DFT results

With HSE, we obtain for a sheet of BP (space group P63/mmc) (3 layers) an electron affinity χ of 4.94 eV.

With HSE03, we obtain for a sheet of Ge2SSe an electron affinity χ of 3.13 eV.

With HSE, we obtain for a 2D sheet of Mo₂S₂SeTe (remark: doubtful) an electron affinity χ of 3.25 eV.

Calculations on the (110) surface of TiSnS4 (space group Imma) (5.0 Å film) with GGA-PBEsol yield an electron affinity χ of 5.29 eV.